Computed values

Ga6Al2P5As3 [Pm] by r²SCAN -> calculated widest gap near the Fermi level 1.449 eV, calculated gap between filled and empty levels 1.449 eV
IrCo<sub>7</sub> [R-3m], (11-20) slab, slab thickness = 6.3 Å by GGA-PBEsol -> density of states within about 0.2 eV of the Fermi level 1.265 states/eV per atom, spin polarisation near the Fermi level -52.87 %, largest spin moment on one atom 1.876 μB